Calculated properties

Within r2SCAN, the Sc-Zr-Fe-Bi compound Sc3Zr3FeBi2 in #189 is found to have a Sc–Fe nearest-neighbor distance of 2.67 Å, a Zr–Fe nearest-neighbor distance of 3.00 Å and a Sc–Bi nearest-neighbor distance of 3.03 Å. the La-Mg-Al compound La6Mg22Al in #225 was studied in r2SCAN, where its minimum Mg–Mg interatomic distance equals 2.97 Å, its Mg–Al nearest-neighbor distance equals 3.00 Å and its La–Mg nearest-neighbor distance equals 3.56 Å. Within r2SCAN, the La-Rh-Ag compound La8RhAg2 in #12 is found to have a La–Rh nearest-neighbor distance of 2.96 Å and a La–Ag nearest-neighbor distance of 3.04 Å. Within r2SCAN, Sr2Ir3PtGe4 (strontium iridium platinum germanide) in #115 is found to have an Ir–Ge nearest-neighbor distance of 2.50 Å, a Pt–Ge nearest-neighbor distance of 2.54 Å and a Sr–Ir nearest-neighbor distance of 3.27 Å. Within r2SCAN, CaGaF5 (calcium gallium fluoride) in #19 is found to have a Ga–F nearest-neighbor distance of 1.82 Å and a Ca–F nearest-neighbor distance of 2.18 Å. Within r2SCAN, the Sr-Al compound Sr8Al3 in #2 is found to have a Sr–Al nearest-neighbor distance of 3.34 Å. Within r2SCAN, Ba2ZnMoN4 (barium zinc molybdenum nitride) in #59 is found to have a Mo–N nearest-neighbor distance of 1.84 Å, a Zn–N nearest-neighbor distance of 2.04 Å and a Ba–N nearest-neighbor distance of 2.70 Å. Within r2SCAN+U, Cu3Cr2O8 (copper chromium oxide) in #2 is found to have a Cr–O nearest-neighbor distance of 1.63 Å and a Cu–O nearest-neighbor distance of 1.92 Å. Within r2SCAN, CaYSi2 (calcium yttrium silicide) in #63 is found to have a minimum Si–Si interatomic distance of 2.40 Å, an Y–Si nearest-neighbor distance of 2.98 Å and a Ca–Si nearest-neighbor distance of 3.09 Å. Within r2SCAN, the Sr-Pd-Tl compound SrPd3Tl2 in #191 is found to have a Pd–Tl nearest-neighbor distance of 2.77 Å and a Sr–Tl nearest-neighbor distance of 3.40 Å. the Li-Sr-Pb compound Li6Sr3Pb5 in #71 was studied in r2SCAN, where its Li–Pb nearest-neighbor distance equals 2.86 Å and its Li–Sr nearest-neighbor distance equals 3.41 Å. the Sr-Rh-Au compound Sr8RhAu2 in #12 was studied in r2SCAN, where its Sr–Rh nearest-neighbor distance equals 2.91 Å and its Sr–Au nearest-neighbor distance equals 3.16 Å. HgCrF5 in C2/c was studied in r2SCAN+U, where its Cr–F nearest-neighbor distance equals 1.89 Å and its Hg–F nearest-neighbor distance equals 2.17 Å. Within r2SCAN, PbTi(PO4)2 in C2/c is found to have a P–O nearest-neighbor distance of 1.52 Å, a Ti–O nearest-neighbor distance of 1.88 Å and a Pb–O nearest-neighbor distance of 2.55 Å. Within r2SCAN+U, ZnMo2O4 in P1 is found to have a Zn–O nearest-neighbor distance of 1.86 Å and a Mo–O nearest-neighbor distance of 2.10 Å. Li2SrSnBr6 in C2/c was studied in r2SCAN+rVV10, where its Li–Br nearest-neighbor distance equals 2.50 Å, its Sn–Br nearest-neighbor distance equals 2.80 Å and its Sr–Br nearest-neighbor distance equals 3.00 Å.